DFT results

Crystal & Case & Functional & Result \\
\hline
tetragonal P42/nmc HfO2 & in-plane lattice fixed to the polar phase's (111) plane at 0% biaxial strain, most stable orientation of this phase & r2SCAN+rVV10 & effective coordination number of Hf 6.6; average bond length of Hf 2.138 angstrom; effective coordination number of O 3.3; average bond length of O 2.138 angstrom \\
polar o-phase of Hf0.5Zr0.5O2 (Pca2₁) & (111)-oriented film at +3% biaxial strain, single Hf16Zr16O64 special quasirandom structure & r2SCAN+rVV10 & effective coordination number of Hf 6.6; average bond length of Hf 2.143 angstrom; effective coordination number of Zr 6.5; average bond length of Zr 2.153 angstrom; effective coordination number of O 3.3; average bond length of O 2.149 angstrom \\